{"formula": "NaMgSb", "sg": "P4/nmm", "xc": "PET-OMat-S (machine-learned potential)", "average lattice thermal conductivity at 300 K [W/(m·K)]": 1.648, "κ_ph(300 K) perpendicular to the c axis [W/(m·K)]": 1.891, "c-axis lattice thermal conductivity at 300 K [W/(m·K)]": 1.162, "κ_l,avg (300 K, no isotope scattering) [W/(m·K)]": 1.684}
{"formula": "monoclinic Mg2K2SbP", "sg": "P21/m, monoclinic", "case": "superlattice with a 2 + 2 repeat", "xc": "PET-OMAD-S (machine-learned potential)", "average lattice thermal conductivity at 300 K [W/(m·K)]": 2.014, "κ_l,avg (300 K, no isotope scattering) [W/(m·K)]": 2.033}